With r²SCAN+rVV10, we obtain for Nb ad-cluster of 4 atoms on Cu(100) (non-reacted adsorption configuration) (remark: this method missed its lab check) a heaped or upright form energy, taken relative to the flat-lying form of 1.83 eV.